DFT results

[r²SCAN+rVV10 shifted to the HSE06 gap] Rb1 Sb1 Sr1 in Pnma: refractive index n_a at 589 nm = 3.15, n (E ∥ b, λ = 589 nm) = 3.01, n_c(589 nm) = 3.02
[r²SCAN+rVV10] Na3 Pu1 Se6 Y2 in C2/m: modulus of the Pu atomic spin moment with SO coupling = 4.64 μ_B
[r2SCAN meta-GGA] BaAg3Si2 in C2/m: N(E_F) = 0.48 per eV per atom
[r²SCAN shifted to the HSE06 gap] I1 Na1 O6 Pb2 in P2₁/c: direct absorption edge (α = 1 μm⁻¹) = 4.61 eV, theoretical onset–gap separation (E_onset − E_gap) = 0.25 eV, direct absorption edge (α = 10 μm⁻¹) = 4.70 eV, direct contribution to the absorption coefficient at 589 nm = 0.00 per μm, η_max of an ideal 0.5 μm thick solar cell (direct transitions only) = 0.0 %